Simulation summary

formula; space group; system; theory; remark; result
hexagonal Gd2O3; P-3m1; (0001) face, 5.8 Å slab; rigid-ion Morse (force field); -; surface energy 0.55 J/m²
tetragonal Cd2InVAs4; I-4; Mg_Cd (site 2 of 2), 1 out of 8; GGA-PBE; -; "lattice constant a 6.090 Å; lattice constant c 11.71 Å; mean distance from the doped site to its 4 nearest neighbours 2.643 Å; change in volume per atom -0.369 %"
trigonal NbMoC2; P-3m1; -; PET-MAD-S 1.6 (machine-learned potential); -; "shear modulus (Hill average) 180.2 GPa; Young's modulus (Hill average) 444.3 GPa; elastic constant C11 461.2 GPa; elastic constant C12 152.9 GPa; elastic constant C13 165.4 GPa; elastic constant C33 635.7 GPa"
hexagonal Mg3La3Tl2Ga; P-6; -; PBE+D3(BJ); doubtful: it includes the strain energy of another functional's geometry; energy of mixing from MgLaTl and MgLaGa in the P-62m structure -1.458 meV/atom
CdI2-type PtO2; -; atomically thin sheet, layer count 1; HSE06@PBE; -; calculated smallest direct gap 3.762 eV
CuBiSCl2; Cmcm; -; PET-MAD-S 1.6 (machine-learned potential); -; energy of formation -0.74 eV per atom
trigonal Al2NP; P3m1; (11-20) face, 5.2 Å slab; DFT-LDA; -; ionization potential 5.53 eV
Ni4SiGeO8; F-43m; -; r²SCAN; doubtful: it includes the strain energy of another functional's geometry; energy of formation -1.75 eV per atom
monoclinic Co2PtNiSi4; Pm; -; GGA-PBE; -; volume 12.9 Å³ per atom
GaSb; -; (110) face, 4.4 Å slab; GGA-PBE; -; "mean distance to the nearest neighbour 2.643 Å; distance between the film's outermost nuclei 2.774 Å; shortest distance between two atoms 2.643 Å"
W2AlN; P63/mmc; (10-10) surface, 9.8 Å film; r²SCAN; doubtful: it includes the strain energy of another functional's geometry; surface energy 2.52 J/m²
rhombohedral ScAlCTe; R3m; neutral V_Sc, calculated in a cell of 28 atoms; GGA-PBE; -; "calculated widest gap near the Fermi level 0.352 eV; calculated gap between filled and empty levels 0.352 eV"
SrCaSi; Pnma; (001) surface, 9.0 Å film; GGA-PBE; -; electron affinity 0.96 eV
monoclinic In3Ga3Sb2As4; Cm; (010) face, 19.2 Å slab; PBEsol0; -; calculated smallest direct gap 1.400 eV
In3Ga2AlAs6; P3m1; -; DFT-LDA; -; calculated gap between filled and empty levels 0.000 eV
tetragonal SnGe3; P-4m2; -; GFN1-xTB (tight binding); -; "shear modulus (Hill average) 27.05 GPa; Young's modulus (Hill average) 71.77 GPa; energy of mixing from Ge and Sn in the Fd-3m structure -144.8 meV/atom; Poisson's ratio (Hill average) 0.327; longitudinal speed of sound in a polycrystal 4.426 km/s; transverse speed of sound in a polycrystal 2.247 km/s"